Simulation summary

| Formula | Space group | Case | Functional | Remark | Surface energy [J/m2] |
|---|---|---|---|---|---|
| strontium iridium nickel oxide (Sr2IrNiO6) | I4/m | (100) facet, film 10.9 angstroms in thickness | DFT-HSE06 | doubtful: it includes the strain energy of another functional's geometry | 1.50 |